Calculated properties

HISS gives the (110) surface plane of AgAt [F-43m, No. 216] (9.4-Å-thick slab) a calculated electronic band gap of 2.52 eV.